Simulation summary

Task: estimate the r²SCAN+rVV10 result for the 180° domain wall on (100) in polar orthorhombic (Pca21) HfO2 (with the tetragonal pattern kept and the polar layers shifted by half a cell, at -1% biaxial strain across the polar axis) (remark: not checked against measurements).
Answer: domain wall energy 543.8 mJ/m², E_b for whole-wall migration by one step, oxygen staying within its cation tetrahedron 13.5 mJ/m², polarization discontinuity across the wall, O retained in its cation tetrahedron 114.3 μC/cm² and expansion normal to the domain wall 10 pm

Q: What does r²SCAN+rVV10 give for the 180° domain wall on (10-10) in wurtzite Al0.667Mg0.167Ti0.167N (the zigzag inversion boundary IDB*, one random arrangement of 216 sites) (remark: not checked against measurements)?
A: The domain wall energy is 193 mJ/m² and the mean energy barrier for one-step propagation of a planar domain wall is 375 mJ/m².

Q: What does PBEsol on r²SCAN+rVV10 geometries give for the 180° domain wall on (010) in polar orthorhombic (Pca21) Zr0.982Si0.018O2 (with the tetragonal pattern reversed and the polar layers in register, which is locally Pbca, one random arrangement of 168 sites) (remark: not checked against measurements)?
A: The domain wall energy is -14 mJ/m².

Q: What does r2SCAN give for the 180° domain wall on (010) in polar orthorhombic (Pca21) Hf0.5Zr0.5O2 (with the tetragonal pattern kept and the polar layers in register, cations ordered in planes that alternate along c) (remark: not checked against measurements)?
A: The domain wall energy is 337.5 mJ/m², the E_b for whole-wall migration by one step, oxygen staying within its cation tetrahedron is 47.7 mJ/m² and the polarization discontinuity across the wall, O retained in its cation tetrahedron is 103.7 μC/cm².

Q: What does LDA on r²SCAN+rVV10 geometries give for a 180° domain wall of (110) orientation in ZrO₂ in its polar orthorhombic Pca2_1 structure (with the tetragonal pattern kept and the polar layers in register) (remark: not checked against measurements)?
A: The domain wall energy is 286.8 mJ/m² and the barrier for the whole wall to move one step with oxygen crossing the cation plane is 670.2 mJ/m².

Task: estimate the HSE06 on r²SCAN+rVV10 geometries result for the 180° DW on (11-20) in wurtzite-type Al₀.₅₀₀Sc₀.₂₅₀Ga₀.₂₅₀N (the armchair inversion boundary, one random arrangement of 240 sites) (remark: not checked against measurements).
Answer: domain wall energy 220 mJ/m² and mean energy barrier for one-step propagation of a planar domain wall 210 mJ/m²

Task: estimate the r2SCAN result for the 180° DW on (21-30) in wurtzite-type GaN (an IDB* with a kink every 2½ cells, whose step moves those kinks, at -3% biaxial strain across the polar axis) (remark: not checked against measurements).
Answer: domain wall energy 435.2 mJ/m², Peierls barrier of the domain wall per unit area 266.7 mJ/m² and ΔP across the domain wall 292.7 μC/cm²

Q: What does PBEsol give for the head-to-tail 90° domain wall on (101) in polar orthorhombic (Pca21) Hf0.75Zr0.25O2 (a twin that exchanges a and c, by the operation (c,-b,a), cations ordered with one Zr in each 12-atom cell) (remark: not checked against measurements)?
A: The domain wall energy is 587.8 mJ/m², the E_b for whole-wall migration by one step, oxygen staying within its cation tetrahedron is 70.2 mJ/m² and the polarization discontinuity across the wall, O retained in its cation tetrahedron is 75.6 μC/cm².